DFT results

isolated Ta adatom at the B-type step (triangular microfacet) on Cu(111); RPBE (remark: the adatom is metastable, as it's lower once it enters or rearranges the surface; functionals disagree on its spin); energy at the step's foot relative to the terrace: -1.091 eV
non-crystalline In–Ga–Zn oxide with [In]:[Ga]:[Zn] = 2:2:1, O atom (bonded to 2 In and 2 Ga at 1.88 to 2.39 Å), sample 3, generated by quenching, no defect introduced; r2SCAN meta-GGA (remark: such values missed their lab check; a learned potential made the glass); quadrupole coupling C_Q of ¹⁷O: 2.60 MHz; field-gradient asymmetry η: 0.68